Calculated properties

formula, symmetry, system, functional, remark, result
Li₂TlPO₄, "I-42m, No. 121", uniaxial [100] strain of -1.5%, DFT (PBEsol), -, V/N 12.3 Å3/atom
Sn₂Pt₂S₆TeSe, "Cm, No. 8", -, HSE06+D3(BJ), -, calculated bandgap energy 0.83 eV
barium lanthanum zirconium oxide (Ba₂LaZrO₆), "C2/m, No. 12", -, DFT (r2SCAN), -, density of states within about 0.2 eV of the Fermi energy 1.053 states/eV per atom
Zr-Rh-Zn compound ZrRh₂Zn, "Fm-3m, No. 225", -, DFT (PBEsol), -, density of states within about 0.2 eV of the Fermi energy 0.228 states/eV per atom; Fermi-surface average of v_F 4.753 10⁵ m/s; isotropically averaged Drude plasma energy 3.094 eV; ⟨ρλ⟩ (orientational average) 29.36 10⁻¹⁶ Ω m²
Ag₂ZnGeSeTe₃, "Cm, No. 8", in the unit cell of Ag₂CdGeSeTe₃, hybrid DFT (HSE06), doubtful, calculated bandgap energy 0.29 eV
Sr₄In₆O₁₂Te, "I-43m, No. 217", -, hybrid DFT (HSE06), -, E_f -1.87 eV per atom
M-type LuTaO₄, "C2/c, No. 15", -, DFT (r2SCAN), -, elastic Debye temperature θ_D 416.2 K
Cd-Pd-Au compound CdPdAu₆, "I4/mmm, No. 139", -, hybrid DFT (HSE06), -, lowest zone-centre optic mode frequency (negative when imaginary) 56.22 cm⁻¹